{"formula": "InAlO3", "sg": "R-3c", "xc": "MACE-MPA-0 (machine-learned potential)", "elastic constant C44 [GPa]": 77.74, "VRH Poisson's ratio": 0.370, "longitudinal sound velocity v_l (polycrystalline) [km/s]": 6.277, "transverse sound velocity v_t of the polycrystalline aggregate [km/s]": 2.848, "elastic-constant Debye temperature T_D [K]": 439.9}
{"formula": "AuAgPd₂In₂", "sg": "P6̄m2", "xc": "PET-OMat-S (machine-learned potential)", "elastic constant C44 [GPa]": 6.31, "VRH Poisson's ratio": 0.439, "longitudinal sound velocity v_l (polycrystalline) [km/s]": 3.255, "transverse sound velocity v_t of the polycrystalline aggregate [km/s]": 1.075, "elastic-constant Debye temperature T_D [K]": 138.2}
{"formula": "InGa3S4", "sg": "P3m1", "xc": "SevenNet-0+D3(BJ) (machine-learned potential)", "elastic constant C44 [GPa]": 6.49, "VRH Poisson's ratio": 0.301}
{"formula": "Y₂CrMnO₆", "sg": "P6̄m2", "xc": "MACE-MPA-0 (machine-learned potential)", "elastic constant C44 [GPa]": 82.06}